{"formula": "cubic SrCl2", "case": "-2% equibiaxial strain in (001)", "xc": "r2SCAN+D3(BJ)-ATM", "static permittivity": 7, "experiment": "unstrained SrCl2 (Fm-3m): static permittivity 9.19 (298 K)"}
{"formula": "ordered Ta0.2Nb0.8N", "sg": "Cm", "case": "ε_[001] = -3%, uniaxial", "xc": "DFT (PBEsol)", "volume [Å³/atom]": 10}
{"formula": "ordered SrZr0.5Ti0.5O3", "sg": "P4/mmm", "xc": "DFT (r2SCAN)", "theoretical smallest direct gap [eV]": 2.575}
{"formula": "Tl2PBr", "sg": "P4/mmm", "xc": "DFT (PBEsol)", "energy of formation [eV/atom]": 0.0}
{"formula": "GaSe", "case": "sheet", "xc": "PBE+D3", "ionization energy [eV]": 5.8}
{"formula": "BaHfSiCl", "sg": "R3m", "xc": "PET-MAD-S 1.6 (machine-learned potential)", "lowest optical phonon at the zone centre (negative if imaginary) [cm⁻¹]": 60.90}
{"formula": "BiSbSe3", "sg": "R3m", "xc": "PET-OMAD-S+D3(BJ) (machine-learned potential)", "lowest optical phonon at the zone centre (negative if imaginary) [cm⁻¹]": 52.08}
{"formula": "HfV3Si4", "sg": "Pmm2", "case": "+1% equibiaxial strain in (100)", "xc": "DFT (PBE)", "longest distance from V to its first shell of neighbours [Å]": 3.102, "strain normal to the (100) plane [%]": -1.889}
{"formula": "FeCo2S4", "sg": "C2/m", "xc": "PET-OMat-S (machine-learned potential)", "energy of formation [eV/atom]": -0.4}
{"formula": "In3P2Sb", "sg": "P3m1", "xc": "revPBE+D3(BJ)", "bulk modulus [GPa]": 56}
{"formula": "CoCu3", "sg": "Pmm2", "xc": "RPBE", "remark": "doubtful", "mean Fermi velocity [10⁵ m/s]": 2.864}
{"formula": "TaSiC2", "sg": "P3m1", "case": "pressure: 1.5 GPa", "xc": "DFT (PBEsol)", "lattice constant a [Å]": 3.205, "lattice constant c [Å]": 16.29, "density [g/cm³]": 8.012, "mean distance to the nearest neighbour [Å]": 1.953, "shortest distance from Si to its first shell of neighbours [Å]": 1.871, "longest distance from Si to its first shell of neighbours [Å]": 1.965}